DFT results

According to LDA, Cr₄Cu₂CN [Pmm2, no. 25] (remark: doubtful: it includes the strain energy of another functional's geometry) has an excess enthalpy over a mechanical mixture of Pmmn Cr₂CuN and Pmmn Cr₂CuC of 6.201 meV per atom.